Calculated properties

According to r2SCAN+U, Mn2ScWO6 [P1, no. 1] has a maximum atomic magnetic moment μ_max of 4.14 μ_B, a saturation magnetisation μ_0M_s of 0.00 T and a ferromagnetic stabilization energy relative to the lowest competing magnetic order of -33 meV per magnetic atom.